Computed values

ωB97X-D3(BJ) gives gaseous ZrClI⁺ (doublet, cation of: chloroiodozirconium) a q_Hirshfeld(Zr) of 0.94 e, a q_Hirshfeld(Cl) of -0.04 e, a q_Hirshfeld(I) of 0.10 e, a Hirshfeld spin on Zr of 0.99, a Hirshfeld spin on Cl of 0.01 and a Hirshfeld spin on I of 0.00.

ωB97X-D3(BJ) predicts that gaseous ZrMeCl3 (name: trichloro(methyl)zirconium) has a q_Hirshfeld(Zr) of 0.66 e, a sum of Hirshfeld atomic charges over the CH3 ligand of -0.13 e and a Hirshfeld net atomic charge on each chlorine of -0.18 e.

ωB97X-D3(BJ) predicts that gaseous ZrCl3(SMe)⁺ (doublet, cation of: trichloro(methanethiolato)zirconium) has a q_Hirshfeld(Zr) of 0.72 e, a Hirshfeld net atomic charge on each chlorine of -0.08 e, a Hirshfeld charge on the methanethiolato ligand of 0.50 e, a Hirshfeld spin on Zr of 0.03, a Hirshfeld atomic spin population of each Cl of 0.01 and a Hirshfeld spin population on the methanethiolato ligand of 0.94.

ωB97X-D3(BJ) predicts that gaseous ZrOF (name: fluorooxozirconium) has a q_Hirshfeld(Zr) of 0.76 e, a q_Hirshfeld(O) of -0.47 e, a q_Hirshfeld(F) of -0.29 e, a Hirshfeld spin on Zr of 0.99, a Hirshfeld spin on O of 0.00 and a Hirshfeld spin on F of 0.01.

ωB97X-D3(BJ) gives gaseous ZrCl(OEt)⁺ (doublet, cation of: chloro(ethoxo)zirconium) a q_Hirshfeld(Zr) of 1.06 e, a q_Hirshfeld(Cl) of -0.09 e, a partial charge of the coordinated ethoxy group in the Hirshfeld scheme of 0.03 e, a Hirshfeld spin on Zr of 0.98, a Hirshfeld spin on Cl of 0.01 and a sum of Hirshfeld atomic spin populations over the ethoxide ligand of 0.01.

ωB97X-D3(BJ) gives gaseous ZrHCl3 (name: trichlorohydridozirconium) a q_Hirshfeld(Zr) of 0.64 e, a q_Hirshfeld(H) of -0.15 e and a Hirshfeld net atomic charge on each chlorine of -0.16 e.

ωB97X-D3(BJ) predicts that gaseous Zr(CF3)(OMe)3⁻ (doublet, anion of: trimethoxo(trifluoromethyl)zirconium) has a q_Hirshfeld(Zr) of 0.51 e, a net Hirshfeld charge on the CF3 ligand of -0.47 e, a Hirshfeld charge per OMe ligand of -0.34 e, a Hirshfeld spin on Zr of 0.85, a Hirshfeld spin on the CF3 fragment of 0.05 and a Hirshfeld spin population ρs of each OCH₃ ligand of 0.03.

ωB97X-D3(BJ) predicts that gaseous ZrF⁺ (triplet, cation of: zirconium monofluoride) has a q_Hirshfeld(Zr) of 1.17 e, a q_Hirshfeld(F) of -0.17 e, a Hirshfeld spin on Zr of 1.99 and a Hirshfeld spin on F of 0.01.

ωB97X-D3(BJ) gives gaseous Zr(vinyl)Cl3⁻ (doublet, anion of: trichloro(vinyl)zirconium) a q_Hirshfeld(Zr) of 0.41 e, a Hirshfeld group charge q(CH=CH₂) of -0.40 e, a min. signed Hirshfeld charge on one Cl atom of -0.34 e, a most positive stockholder (Hirshfeld) charge of any Cl atom of -0.32 e, a Hirshfeld spin on Zr of 0.76 and a Hirshfeld spin density on the vinyl ligand of 0.13.

ωB97X-D3(BJ) gives gaseous ZrMeCl (name: chloro(methyl)zirconium) (remark: a ground state's spin is unsure) a q_Hirshfeld(Zr) of 0.47 e, a sum of Hirshfeld atomic charges over the CH3 ligand of -0.22 e, a q_Hirshfeld(Cl) of -0.25 e, a Hirshfeld spin on Zr of 1.92, a methyl Hirshfeld spin population of 0.05 and a Hirshfeld spin on Cl of 0.04.

ωB97X-D3(BJ) predicts that gaseous ZrCl3(Me-amd)⁻ (doublet, anion of: trichloro(N,N'-dimethylacetamidinato)zirconium) has a q_Hirshfeld(Zr) of 0.41 e, a min. signed Hirshfeld charge on one Cl atom of -0.38 e, a most positive stockholder (Hirshfeld) charge of any Cl atom of -0.34 e, a Hirshfeld charge on the N,N'-dimethylacetamidinato ligand of -0.30 e, a Hirshfeld spin on Zr of 0.75 and a minimum Hirshfeld atomic spin population ρs(Cl) of 0.03.

ωB97X-D3(BJ) predicts that gaseous ZrS (name: zirconium monosulfide) (remark: a ground state's spin is unsure) has a q_Hirshfeld(Zr) of 0.37 e and a q_Hirshfeld(S) of -0.37 e.

ωB97X-D3(BJ) gives gaseous Zr(OiPr)4⁺ (doublet, cation of: tetraisopropoxozirconium) a q_Hirshfeld(Zr) of 0.86 e, a least positive Hirshfeld charge on one isopropoxo ligand of -0.09 e, a most positive Hirshfeld charge on one isopropoxo ligand of 0.41 e, a Hirshfeld spin on Zr of 0.01, a lowest Hirshfeld spin population on one isopropoxo ligand of 0.00 and a highest Hirshfeld spin population on one isopropoxo ligand of 0.96.

ωB97X-D3(BJ) gives gaseous ZrPhCl3⁻ (doublet, anion of: trichloro(phenyl)zirconium) a q_Hirshfeld(Zr) of 0.42 e, a Hirshfeld charge on the phenyl ligand of -0.45 e, a min. signed Hirshfeld charge on one Cl atom of -0.34 e, a most positive stockholder (Hirshfeld) charge of any Cl atom of -0.32 e, a Hirshfeld spin on Zr of 0.79 and a Hirshfeld spin population on the phenyl ligand of 0.11.

ωB97X-D3(BJ) predicts that gaseous ZrEtCl2 (name: dichloro(ethyl)zirconium) has a q_Hirshfeld(Zr) of 0.53 e, an ethyl group Hirshfeld charge q(Et) of -0.08 e, a Hirshfeld net atomic charge on each chlorine of -0.23 e, a Hirshfeld spin on Zr of 0.88, a Hirshfeld spin density on the ethyl group of 0.10 and a Hirshfeld atomic spin population of each Cl of 0.01.

ωB97X-D3(BJ) gives gaseous Zr(GeH3)Cl3⁻ (doublet, anion of: trichloro(germyl)zirconium) a q_Hirshfeld(Zr) of 0.32 e, a Hirshfeld charge on the germyl ligand of -0.38 e, a min. signed Hirshfeld charge on one Cl atom of -0.33 e, a most positive stockholder (Hirshfeld) charge of any Cl atom of -0.30 e, a Hirshfeld spin on Zr of 0.82 and a Hirshfeld spin population on the germyl ligand of 0.07.

ωB97X-D3(BJ) gives gaseous Zr(MeCp)⁺ (triplet, cation of: (methylcyclopentadienyl)zirconium) a q_Hirshfeld(Zr) of 0.80 e, a Hirshfeld charge of the methylcyclopentadienyl group of 0.20 e, a Hirshfeld spin on Zr of 1.78 and a net spin on the CH₃C₅H₄ ligand in the Hirshfeld scheme of 0.22.

ωB97X-D3(BJ) gives gaseous ZrPhCl3⁺ (doublet, cation of: trichloro(phenyl)zirconium) a q_Hirshfeld(Zr) of 0.70 e, a Hirshfeld charge on the phenyl ligand of 0.57 e, a Hirshfeld net atomic charge on each chlorine of -0.09 e, a Hirshfeld spin on Zr of 0.08, a Hirshfeld spin population on the phenyl ligand of 0.90 and a Hirshfeld atomic spin population of each Cl of 0.00.

ωB97X-D3(BJ) predicts that gaseous Zr(NH2)4⁺ (doublet, cation of: tetraamidozirconium) has a q_Hirshfeld(Zr) of 0.90 e, a minimum Hirshfeld charge of any NH2 ligand of -0.08 e, a maximum Hirshfeld charge among the amido ligands of 0.32 e, a Hirshfeld spin on Zr of -0.01, a minimum Hirshfeld spin population on a single amido ligand of 0.01 and a highest amido-group spin population (Hirshfeld) of 0.89.

ωB97X-D3(BJ) gives gaseous ZrCl3(NSi2H6) (name: trichloro(disilylamido)zirconium) a q_Hirshfeld(Zr) of 0.64 e, a min. signed Hirshfeld charge on one Cl atom of -0.19 e, a most positive stockholder (Hirshfeld) charge of any Cl atom of -0.16 e and a Hirshfeld charge on the disilylamido ligand of -0.09 e.

ωB97X-D3(BJ) predicts that gaseous ZrCl4(OMe2)⁺ (doublet, cation of: tetrachloro(dimethyl ether)zirconium) has a q_Hirshfeld(Zr) of 0.65 e, a min. signed Hirshfeld charge on one Cl atom of -0.08 e, a most positive stockholder (Hirshfeld) charge of any Cl atom of 0.07 e, a Hirshfeld charge on the dimethyl ether ligand of 0.43 e, a Hirshfeld spin on Zr of 0.01 and a minimum Hirshfeld atomic spin population ρs(Cl) of 0.00.